{"compound": "BAl2N3", "space_group": "P3m1, No. 156", "method": "DFT-PBE", "density [g/cm³]": 3.233, "mean distance to the nearest neighbour [Å]": 1.730, "lattice constant a [Å]": 2.959, "lattice constant c [Å]": 7.233, "mean distance from the B site to its 4 nearest neighbours [Å]": 1.723}